Computed values

Task: estimate the r²SCAN+rVV10 result for one Ti atom on free-standing pristine monolayer 1H-MoS2, at 6% biaxial tension (at the transition state for passing through) (remark: the spin state depends on the k-mesh; the highest hop lies on one face, not in the crossing).
Answer: Hirshfeld moment of Ti 1.96 μB and net spin moment 2 μB